Within r2SCAN+rVV10, the thallium manganese tin telluride Tl2MnSnTe4 (space group No. 121) is found to have a per-axis rms displacement of Tl atoms from equilibrium at 0 K of 0.051 Å, a per-axis rms displacement of Mn atoms from equilibrium at 0 K of 0.055 Å, a per-axis rms displacement of Sn atoms from equilibrium at 0 K of 0.042 Å and a per-axis rms displacement of Te atoms from equilibrium at 0 K of 0.044 Å.
Rb2BaPt2(CN)8 (space group No. 123) was studied in r²SCAN, where its per-axis rms displacement of Rb atoms from equilibrium at 0 K equals 0.061 Å, its per-axis rms displacement of Ba atoms from equilibrium at 0 K equals 0.042 Å, its per-axis rms displacement of Pt atoms from equilibrium at 0 K equals 0.040 Å, its per-axis rms displacement of C atoms from equilibrium at 0 K equals 0.068 Å and its per-axis rms displacement of N atoms from equilibrium at 0 K equals 0.085 Å.